At the r2SCAN level, monoclinic Ca2Os3B5 (C2, #5) shows a total DOS at the Fermi energy calculated with SOC of 0.33 per eV per atom and an E_coh with spin-orbit coupling of 6.28 eV/atom.
At the r2SCAN+U level, trigonal CoPtAsO6 (P-31c, #163) shows a total DOS at the Fermi energy calculated with SOC of 0.42 per eV per atom.
At the r2SCAN level, orthorhombic Ti6NbIr5 (Cmmm, #65) shows a total DOS at the Fermi energy calculated with SOC of 0.48 per eV per atom and an E_coh with spin-orbit coupling of 6.37 eV/atom.
According to r2SCAN, hexagonal Ta2V2AuC3 (P63/mmc, #194) has a total DOS at the Fermi energy calculated with SOC of 0.62 per eV per atom.
According to r2SCAN, monoclinic SrPtZn11 (C2/m, #12) has a total DOS at the Fermi energy calculated with SOC of 0.33 per eV per atom.
At the r2SCAN level, cubic ScHfIrPd (F-43m, #216) shows a total DOS at the Fermi energy calculated with SOC of 0.54 per eV per atom.
According to r2SCAN, tetragonal CaPd4Sn6 (I-42m, #121) has a total DOS at the Fermi energy calculated with SOC of 0.53 per eV per atom.
At the r2SCAN level, PdSbO4 (Pnc2) shows a total DOS at the Fermi energy calculated with SOC of 0.24 per eV per atom.